Computed values

- SrCa2Pd9 (R-3m, rhombohedral): r2SCAN meta-GGA electron occupation of the 4d subshell per palladium atom 9.5, barycentre of the filled part of the Pd 4d band referenced to the Fermi energy -2.53 eV
- La2MnGaO6 (P21/c, monoclinic): r²SCAN+U electron occupation of the 5d subshell per lanthanum atom 1.1, band center ε_5d − E_VBM of occupied La states -3.88 eV, electron occupation of the 4f subshell per lanthanum atom 0.2, band center ε_4f − E_VBM of occupied La states -3.03 eV, electron occupation of the 3d subshell per manganese atom 4.9, band center ε_3d − E_VBM of occupied Mn states -4.11 eV
- Sc3RhAl3Sn2 (P-62m, hexagonal): r2SCAN meta-GGA electron occupation of the 3d subshell per scandium atom 1.9, barycentre of the filled part of the Sc 3d band referenced to the Fermi energy -2.13 eV, electron occupation of the 4d subshell per rhodium atom 8.4, barycentre of the filled part of the Rh 4d band referenced to the Fermi energy -3.20 eV, electron occupation of the 3p subshell per aluminum atom 2.3, barycentre of the filled part of the Al 3p band referenced to the Fermi energy -3.73 eV
- NHS2O4Cl2 (P21/c, monoclinic): r²SCAN+rVV10 electron occupation of the 2p subshell per nitrogen atom 4.2, band center ε_2p − E_VBM of occupied N states -4.77 eV, electron occupation of the 1s subshell per hydrogen atom 0.5, band center ε_1s − E_VBM of occupied H states -8.04 eV, electron occupation of the 3p subshell per sulfur atom 1.5, band center ε_3p − E_VBM of occupied S states -6.42 eV